{"compound": "La6LuScO2", "space_group": "Fm-3m, #225", "system": "+0.5% biaxial strain in the (001) plane", "method": "rMS-RPBEl", "density of states within about 0.2 eV of the Fermi energy [states/eV per atom]": 0.853, "E_strain [meV atom⁻¹]": 0.227, "mean in-plane stress (negative in compression) [GPa]": 0.411}
{"compound": "CuSn", "space_group": "P21/m, #11", "method": "BEEF-vdW", "density of states within about 0.2 eV of the Fermi energy [states/eV per atom]": 0.384, "average Fermi velocity [10⁵ m/s]": 10.03}
{"compound": "LaPd3Si", "space_group": "P4mm, #99", "method": "revTPSS", "density of states within about 0.2 eV of the Fermi energy [states/eV per atom]": 0.594}
{"compound": "Hg2Ge2Sb3As", "space_group": "C2, #5", "method": "LDA", "density of states within about 0.2 eV of the Fermi energy [states/eV per atom]": 0.054}
{"compound": "W3Rh", "space_group": "Fm-3m, #225", "method": "r²SCAN", "density of states within about 0.2 eV of the Fermi energy [states/eV per atom]": 1.438, "average Fermi velocity [10⁵ m/s]": 2.852, "polarization-averaged intraband plasma energy [eV]": 5.467, "product of resistivity and electron mean free path, averaged over directions [10⁻¹⁶ Ω m²]": 6.764}
{"compound": "MoPt2-type WPt2", "system": "at 12 GPa", "method": "v2-sregTM", "density of states within about 0.2 eV of the Fermi energy [states/eV per atom]": 0.536, "average Fermi velocity [10⁵ m/s]": 5.817}
{"compound": "Y2HfN3", "space_group": "P-3m1, #164", "method": "WC", "density of states within about 0.2 eV of the Fermi energy [states/eV per atom]": 0.183}
{"compound": "Hf2TiS2Se4", "space_group": "P3m1, #156", "method": "rVV10", "density of states within about 0.2 eV of the Fermi energy [states/eV per atom]": 0.139, "GH [GPa]": 23.61, "VRH Young's modulus [GPa]": 58.52, "elastic constant C11 [GPa]": 116.9, "elastic constant C12 [GPa]": 25.26, "elastic constant C13 [GPa]": 12.25}
{"compound": "In4NSb3", "space_group": "Cm", "method": "r²SCAN", "density of states within about 0.2 eV of the Fermi energy [states/eV per atom]": 0.155}
{"compound": "C11b Zr2Pd", "method": "r²SCAN", "density of states within about 0.2 eV of the Fermi energy [states/eV per atom]": 0.644, "average Fermi velocity [10⁵ m/s]": 4.476}
{"compound": "CdLaCuGa2", "space_group": "I-4m2", "method": "SOGGA11", "density of states within about 0.2 eV of the Fermi energy [states/eV per atom]": 0.422}
{"compound": "La2MgO2", "space_group": "I4/mmm, #139", "method": "LDA", "density of states within about 0.2 eV of the Fermi energy [states/eV per atom]": 0.730}
{"compound": "Ge7C", "space_group": "Pm, #6", "method": "optB88-vdW", "density of states within about 0.2 eV of the Fermi energy [states/eV per atom]": 0.127}
{"compound": "Pd5Sn", "space_group": "R32, #155", "method": "vdW-DF3-opt2", "density of states within about 0.2 eV of the Fermi energy [states/eV per atom]": 0.648}
{"compound": "CuTe", "space_group": "R3m", "method": "PBEsol", "density of states within about 0.2 eV of the Fermi energy [states/eV per atom]": 0.637}
{"compound": "LaRhGe", "space_group": "P-6m2, #187", "method": "r²SCAN", "density of states within about 0.2 eV of the Fermi energy [states/eV per atom]": 0.927, "average Fermi velocity [10⁵ m/s]": 3.552, "polarization-averaged intraband plasma energy [eV]": 4.330, "free-carrier plasma energy in the ab plane [eV]": 4.716, "c-axis Drude plasma frequency [eV]": 3.431, "product of resistivity and electron mean free path, averaged over directions [10⁻¹⁶ Ω m²]": 12.09}
{"compound": "RhIn2", "space_group": "Cmc21, #36", "system": "-1.5% uniaxial strain along [001]", "method": "PBEsol", "density of states within about 0.2 eV of the Fermi energy [states/eV per atom]": 0.438, "E_strain [meV atom⁻¹]": 0.801, "uniaxial normal stress (compression negative) [GPa]": -0.820}
{"compound": "NiTe", "space_group": "Cmcm", "method": "r2SCAN+SOC", "density of states within about 0.2 eV of the Fermi energy [states/eV per atom]": 0.534, "average Fermi velocity [10⁵ m/s]": 4.452}
{"compound": "WP2", "space_group": "Cmc21", "method": "AM05", "density of states within about 0.2 eV of the Fermi energy [states/eV per atom]": 0.179}
{"compound": "ZrPt2S2Te4", "space_group": "P3m1", "method": "vdW-DF3-opt1", "density of states within about 0.2 eV of the Fermi energy [states/eV per atom]": 0.407}
{"compound": "NbRuRhGa", "space_group": "F-43m, #216", "method": "HSE06", "density of states within about 0.2 eV of the Fermi energy [states/eV per atom]": 0.829, "average Fermi velocity [10⁵ m/s]": 2.826, "elastic constant C11 [GPa]": 87.38, "elastic constant C12 [GPa]": 319.8, "elastic constant C44 [GPa]": 96.62}
{"compound": "TiIn", "space_group": "Pmma", "system": "on the lattice of TiAl", "method": "PBEsol", "density of states within about 0.2 eV of the Fermi energy [states/eV per atom]": 0.932, "average Fermi velocity [10⁵ m/s]": 2.361}
{"compound": "LaZrCo2Sn2", "space_group": "P-3m1, #164", "method": "r²SCAN", "density of states within about 0.2 eV of the Fermi energy [states/eV per atom]": 0.559}
{"compound": "AlB2-type tungsten diboride", "method": "PBEsol", "density of states within about 0.2 eV of the Fermi energy [states/eV per atom]": 0.455, "average Fermi velocity [10⁵ m/s]": 7.305}
{"compound": "Ti2Rh4Ni2B", "space_group": "I4/mmm, #139", "method": "PBEsol", "density of states within about 0.2 eV of the Fermi energy [states/eV per atom]": 0.643, "GH [GPa]": 97.14, "VRH Young's modulus [GPa]": 257.1, "elastic constant C11 [GPa]": 405.0, "elastic constant C12 [GPa]": 157.5, "elastic constant C13 [GPa]": 178.4}
{"compound": "Nb3WB4", "space_group": "Cm, #8", "method": "HSE06", "density of states within about 0.2 eV of the Fermi energy [states/eV per atom]": 0.215, "GH [GPa]": 230.0, "VRH Young's modulus [GPa]": 552.0, "ν (Hill average)": 0.200, "longitudinal sound speed in the polycrystalline material [km/s]": 8.002, "S-wave velocity of the polycrystalline material [km/s]": 4.901}
{"compound": "GaIn3As4", "space_group": "P-3m1, #164", "system": "+3% shear strain between [1-100] and [0001]", "method": "HSE06", "remark": "doubtful", "density of states within about 0.2 eV of the Fermi energy [states/eV per atom]": 0.315}
{"compound": "Y4FeRuNi2", "space_group": "I4/mmm, #139", "system": "-2.25% biaxial strain in the (110) plane", "method": "HSE06", "density of states within about 0.2 eV of the Fermi energy [states/eV per atom]": 0.284, "E_strain [meV atom⁻¹]": 11.99, "mean in-plane stress (negative in compression) [GPa]": -4.777}
{"compound": "NbIr3", "space_group": "P63/mmc", "method": "LDA", "density of states within about 0.2 eV of the Fermi energy [states/eV per atom]": 0.364}
{"compound": "Pd3B", "space_group": "P6322, #182", "method": "r²SCAN", "density of states within about 0.2 eV of the Fermi energy [states/eV per atom]": 0.324}
{"compound": "C54 TiGe2", "space_group": "Fddd", "system": "-1% biaxial strain in the (100) plane", "method": "r²SCAN", "density of states within about 0.2 eV of the Fermi energy [states/eV per atom]": 0.320, "E_strain [meV atom⁻¹]": 3.063, "mean in-plane stress (negative in compression) [GPa]": -3.254}
{"compound": "Ir2Al3", "space_group": "I4/mmm, #139", "method": "MS2", "density of states within about 0.2 eV of the Fermi energy [states/eV per atom]": 0.556}